Computed values

At the r2SCAN level, tetragonal TiCo2Pt (P4/mmm) (remark: doubtful) shows a net magnetic moment of 0.46 μB per atom.
According to HSE06, tetragonal BaMgPF (P4/nmm) has a calculated band gap of 2.47 eV.
At the PBEsol level, rhombohedral CdAl4P4Te (R3m) (uniaxially strained by -2% along [11-20]) (remark: without LO-TO splitting) shows a highest zone-center phonon frequency of 438 cm⁻¹.
At the HSE06 level, monoclinic Zr3Nb3C4 (C2) shows a calculated band gap of 0.00 eV.
At the LDA level, Pb3S2Br2 (C2/m) shows a formation energy of -0.83 eV per atom.
At the r²SCAN+D3(BJ) level, CsLiAg2Te2 (P-3m1) shows a calculated smallest direct gap of 1.212 eV.
At the Stillinger-Weber (force field) level, rhombohedral Zn5STe4 (R3m) (remark: without LO-TO splitting) shows a highest zone-center phonon frequency of 399 cm⁻¹.
At the PBE0 level, HgBe4S5 (I-4m2) (-3% uniaxial strain along [110], other dimensions held) shows a calculated smallest direct gap of 3.837 eV.
At the HSE06 level, H-phase Ti2AlN (ε_biax = +0.5% in the (0001) plane) shows a density of states within about 0.2 eV of the Fermi level of 0.355 states/eV per atom, an energy relative to the unstrained cell of 0.674 meV/atom and a mean in-plane stress, positive in tension of 1.756 GPa.
At the PET-OMat-S (machine-learned potential) level, NbNi2Si2 (I4/mmm) shows a bulk modulus of 190 GPa.
At the WC level, monoclinic Rb4RuO4 (C2/m) (+1.12% shear deformation between [100] and [010]) shows a net magnetic moment of 0.22 μB per atom.
At the r2SCAN level, cubic Rh2GaGe (Fm-3m) shows a formation energy of -0.47 eV per atom.
According to TASK, Al6As5Sb (C222) has a calculated smallest direct gap of 2.201 eV.
At the PBEsol level, tetragonal MgCaGe2P4 (I-4) shows a hole mass (harmonic mean over directions) of 0.319 m_e.
At the r²SCAN+rVV10 level, hexagonal W3Se2Te4 (P-6m2) (uniaxially strained by -2.4% along [0001]) shows a lattice constant a of 3.456 Å, a lattice constant c of 21.02 Å, a density of 9.315 g/cm³, a mean distance to the nearest neighbour of 2.659 Å, a shortest distance from Te to its first shell of neighbours of 2.706 Å and a longest distance from Te to its first shell of neighbours of 2.706 Å.
According to r2SCAN, hexagonal ScZr2Al6 (P6/mmm) (lattice parameters set to ScZr2Ga6 values) has a density of states within about 0.2 eV of the Fermi level of 0.371 states/eV per atom.